Computed values

r2SCAN+rVV10//rev-vdW-DF2 gives the surface reaction Ru(CH<sub>2</sub>CHCHCH<sub>2</sub>)_ads → Ru(CH<sub>2</sub>CHCHCH)_ads + H_ads on single-crystal Ru(10-11) (remark: the same calculation in rev-vdW-DF2 missed its lab check) an activation barrier from the adsorbed reactant of 0.25 eV.
RPBE//rev-vdW-DF2 gives the surface dissociation step CH<sub>3</sub>CCHCCH<sub>2</sub>* + * → CH<sub>2</sub>CCHCCH<sub>2</sub>* + H* on Ni/Si-terminated NiSi(111) an activation barrier from the adsorbed reactant of 1.22 eV.
optB88-vdW//rev-vdW-DF2 gives the surface reaction SiHF<sub>2</sub>_ads → SiF<sub>2</sub>_ads + H_ads on single-crystal Mo(321) (remark: the same calculation in rev-vdW-DF2 missed its lab check) an activation barrier from the adsorbed reactant of 0.17 eV.
rev-vdW-DF2 gives the reaction Mo((CH3)3CN)2(N(CH3)2)N* → Mo((CH3)3CN)2(N(CH3)2)* + N* on Mo/N-terminated β-Mo2N(001) (remark: this method missed its lab check; the program warned about an electronic state) an activation barrier from the adsorbed reactant of 0.97 eV.
RPBE//rev-vdW-DF2 predicts that the reaction cyclo[CCH2CHCHCHCHCHCH]* → CH2CCHCHCHCHCHCH* on Al-terminated θ-CuAl2(001) has an activation barrier from the adsorbed reactant of 1.23 eV.
r2SCAN+rVV10//rev-vdW-DF2 gives *HCHO → *CH<sub>2</sub> + *O on Al<sub>3</sub>Ta(110) (Al-terminated) (remark: the same calculation in rev-vdW-DF2 missed its lab check) an activation barrier from the adsorbed reactant of 0.29 eV and an energy of the transition state relative to the gas-phase reactant of -1.45 eV.
optB88-vdW//rev-vdW-DF2 gives the reaction cyclo[C(CHC)CCCHCH]* → cyclo[CCCCHCH]* + CHC* on Al-terminated RuAl(100) (remark: the same calculation in rev-vdW-DF2 missed its lab check) an activation barrier from the adsorbed reactant of 1.66 eV.
optB88-vdW//rev-vdW-DF2 predicts that *Si<sub>2</sub>Cl<sub>6</sub> → *SiCl<sub>2</sub>SiCl<sub>3</sub> + *Cl on TaSi<sub>2</sub>(10-12) (Si-terminated) (remark: the same calculation in rev-vdW-DF2 missed its lab check) has an activation barrier from the adsorbed reactant of 0.36 eV and an energy of the transition state relative to the gas-phase reactant of -0.31 eV.
rev-vdW-DF2 predicts that the reaction H2* → 2 H* on Ni-terminated δ-Ni2Si(100) (axes b < a < c) (remark: this method missed its lab check) has an activation barrier from the adsorbed reactant of 0.44 eV and an energy of the transition state relative to the gas-phase reactant of -0.14 eV.
rev-vdW-DF2 predicts that CCHCHC* dissociation into CHCHC* and C* on Ir(111) with 3.9 preadsorbed O atoms per nm² (surface cell area 1.03 nm²) (remark: this method missed its lab check on clean surfaces' barriers) has an activation barrier from the adsorbed reactant of 1.72 eV, a reverse activation barrier from the separately adsorbed products of 0.84 eV and an energy of the transition state less that on the clean surface, both relative to the gas of 0.53 eV.
RPBE//rev-vdW-DF2 gives the reaction AlHI2* → AlI2* + H* on Al/Sc-terminated Al3Sc(111) an activation barrier from the adsorbed reactant of 0.23 eV and an energy of the transition state relative to the gas-phase reactant of -1.00 eV.
RPBE//rev-vdW-DF2 predicts that the surface dissociation step CH<sub>2</sub>CH* + * → C<sub>2</sub>H<sub>2</sub>* + H* on Al/Rh-terminated RhAl(110) has an activation barrier from the adsorbed reactant of 0.80 eV.
r2SCAN+rVV10//rev-vdW-DF2 predicts that the reaction CN* → C* + N* on Si-terminated CoSi2(111) (remark: the same calculation in rev-vdW-DF2 missed its lab check; a much lower path may exist) has an activation barrier from the adsorbed reactant of 2.52 eV.
r2SCAN+rVV10//rev-vdW-DF2 predicts that Al(N(CH<sub>3</sub>)<sub>2</sub>)Cl* → Al(N(CH<sub>3</sub>)<sub>2</sub>)* + Cl* on Al-terminated Al<sub>3</sub>Ti(110) (remark: the same calculation in rev-vdW-DF2 missed its lab check; the top lies below the separated reactants or products) has an activation barrier from the adsorbed reactant of 0.97 eV.
RPBE//rev-vdW-DF2 gives the elementary step CH<sub>3</sub>C(CH)NCHCHNC(CH)CH<sub>3</sub>* → CH<sub>3</sub>C(CH)NCHCHN* + CH<sub>3</sub>CCH* on NiAl(110) with mixed Al/Ni termination an activation barrier from the adsorbed reactant of 1.86 eV.
optB88-vdW//rev-vdW-DF2 gives the reaction Ta(CH3O)3N* → Ta(CH3O)2N* + CH3O* on N-terminated ε-TaN(10-11) (remark: the same calculation in rev-vdW-DF2 missed its lab check) an activation barrier from the adsorbed reactant of 0.48 eV.
r2SCAN+rVV10//rev-vdW-DF2 gives the surface reaction CHCCCH<sub>2</sub>CHCO_ads → CHCCCH<sub>2</sub>CHC_ads + O_ads on single-crystal Rh(211) (remark: the same calculation in rev-vdW-DF2 missed its lab check; the slab's lower magnetic state isn't used) an activation barrier from the adsorbed reactant of 0.78 eV.
optB88-vdW//rev-vdW-DF2 predicts that breakdown of B2 already adsorbed on mixed aluminum/iridium-terminated IrAl(110) into 2 adsorbed boron atoms (remark: the same calculation in rev-vdW-DF2 missed its lab check) has an activation barrier from the adsorbed reactant of 1.15 eV.
rev-vdW-DF2 predicts that SiF<sub>3</sub>CH<sub>3</sub>_ads → SiF<sub>2</sub>CH<sub>3</sub>_ads + F_ads on silicon-terminated tetragonal MoSi<sub>2</sub>(112) (remark: this method missed its lab check) has an activation barrier from the adsorbed reactant of 1.00 eV and an energy of the transition state relative to the gas-phase reactant of 0.69 eV.
rev-vdW-DF2 gives the reaction Al(EtCp)I2* → Al(EtCp)I* + I* on Al/Co-terminated CoAl(110) (remark: this method missed its lab check; a bond is so stretched that an adsorbate may be little more than its pieces; the barrier may be far too high, as the path may not begin at the reactant's lowest pose) an activation barrier from the adsorbed reactant of 0.57 eV.
RPBE//rev-vdW-DF2 predicts that the cleavage of adsorbed CCCC into CCC* and C* at the CsCl-type RuSi(110) surface terminated by Ru and Si atoms (remark: the surface itself rearranges) has an activation barrier from the adsorbed reactant of 1.69 eV.
RPBE//rev-vdW-DF2 gives the reaction cyclo[CH(SiI2)CHCHCHCH]* → cyclo[CH(SiI)CHCHCHCH]* + I* on Si-terminated TiSi(210) (axes b < c < a) an activation barrier from the adsorbed reactant of 0.02 eV.
optB88-vdW//rev-vdW-DF2 gives the reaction CCHCHO* → CCHCO* + H* on Cu(111) (remark: the same calculation in rev-vdW-DF2 missed its lab check) an activation barrier from the adsorbed reactant of 1.25 eV.